crystal	system	functional	remark	harmonic wavenumber [cm^-1]
α-cristobalite SiO2(101) with 4.9 single silanols per nm²	band of the O-H stretch of weakly hydrogen-bonded OH bonded to Si (the 3rd highest in wavenumber of 3 such; one mode per cell) at the reacting site after the step O-H* + HfI4 → O-HfI3* + HI, 1.6 nm² cell	DFT-PBEsol	such values missed their lab check in r2SCAN+rVV10; the product may have lower forms	3420